{"compound": "orthorhombic Sr2AgTe3", "space_group": "Cmcm", "method": "r²SCAN+rVV10", "N(E_F) with SOC [per eV per atom]": 0.59}
{"compound": "tetragonal BaTiPt", "space_group": "P4/nmm", "method": "DFT-r2SCAN", "N(E_F) with SOC [per eV per atom]": 1.20}